First-principles data

Compound, Symmetry, Functional, Result, measured
AuGaTe₂, P1, r2SCAN+rVV10 shifted to the HSE06 gap, refractive index at 589 nm (at 45° from b) 3.68; refractive index at 589 nm (another way at 45° from b) 4.19; refractive index at 589 nm (at 22° from a) 4.68, -
Bi₂O₂S, C2/c, r2SCAN shifted to the HSE06 gap, refractive index at 589 nm (along b) 2.84; refractive index at 589 nm (at 26° from c) 3.16; refractive index at 589 nm (at 12° from a) 3.60, -
C₈H₇KO₂S, P2₁/c, r2SCAN+rVV10 shifted to the HSE06 gap, refractive index at 589 nm (along b) 1.76; refractive index at 589 nm (at 27° from c) 1.82; refractive index at 589 nm (at 37° from a) 1.91, -
NiAs-type MgSe, -, r2SCAN shifted to the HSE06 gap, refractive index at 589 nm (across c) 2.55; refractive index at 589 nm (along c) 2.56, "MgSe (phase not stated): refractive index 2.48 (at 589 nm); MgSe (rock salt, Fm-3m): refractive index 2.44 (at 589 nm)"
AuBS2, C2/c, r2SCAN+rVV10 shifted to the HSE06 gap, refractive index at 589 nm (along b) 2.31; refractive index at 589 nm (nearly perpendicular to the ab plane) 2.70; refractive index at 589 nm (at 8° from a) 2.75, -
NiCoP₄O₁₂, C2/c, r2SCAN+U shifted to the HSE06 gap, refractive index at 589 nm (nearly perpendicular to the bc plane) 1.65; refractive index at 589 nm (along b) 1.66; refractive index at 589 nm (at 9° from c) 1.67, -
YHfF₇, P2₁, r2SCAN shifted to the HSE06 gap, refractive index at 589 nm (at 6° from a) 1.47; refractive index at 589 nm (along b) 1.47; refractive index at 589 nm (nearly perpendicular to the ab plane) 1.48, -
Ba₄AsPBr₂, P2/m, r2SCAN+rVV10 shifted to the HSE06 gap, refractive index at 589 nm (perpendicular to the ab plane) 2.68; refractive index at 589 nm (along b) 2.71; refractive index at 589 nm (along a) 2.71, -
Ca(HF₂)F, Cmce, r2SCAN shifted to the HSE06 gap, refractive index at 589 nm (along a) 1.42; refractive index at 589 nm (along b) 1.49; refractive index at 589 nm (along c) 1.46, -
K2Se5, P212121, r2SCAN+rVV10 shifted to the HSE06 gap, refractive index at 589 nm (along a) 3.11; refractive index at 589 nm (along b) 3.33; refractive index at 589 nm (along c) 3.25, -
Na5BiSe4, Immm, r2SCAN shifted to the HSE06 gap + spin-orbit coupling, refractive index at 589 nm (along a) 3.41; refractive index at 589 nm (along b) 2.93; refractive index at 589 nm (along c) 3.14, -
Sb₄Te₃Se₃, Cm, r2SCAN+rVV10 shifted to the HSE06 gap, refractive index at 589 nm (along c) 4.77; refractive index at 589 nm (along b) 4.95; refractive index at 589 nm (perpendicular to the bc plane) 6.41, -
AgPb₂Cl₅, C2/c, r2SCAN+rVV10 shifted to the HSE06 gap, refractive index at 589 nm (along b) 2.17; refractive index at 589 nm (at 30° from a) 2.21; refractive index at 589 nm (at 24° from c) 2.24, -
RaFeO3, R3m, r2SCAN+U shifted to the HSE06 gap, refractive index at 589 nm (across c) 2.98; refractive index at 589 nm (along c) 3.00, -
TlPu₂Br₆, P-31m, r2SCAN+rVV10 shifted to the HSE06 gap, refractive index at 589 nm (across c) 2.04; refractive index at 589 nm (along c) 2.12, -
SrYAlSe₄, P2₁/m, r2SCAN+rVV10 shifted to the HSE06 gap, refractive index at 589 nm (at 44° from c) 2.56; refractive index at 589 nm (along b) 2.56; refractive index at 589 nm (at 27° from a) 2.60, -